Calculations on the (11-20) surface of TaVB4 in P6/mmm (4.6 Å film) with r²SCAN yield a surface energy of 3.03 J/m^2.
Calculations on substitutional molybdenum on the germanium site (MoGe) in Ni₂Ge in P6₃/mmc (8.33% Mo) with r²SCAN yield an electronic density of states near the Fermi level (within about 0.4 eV) of 0.586 states/eV per atom.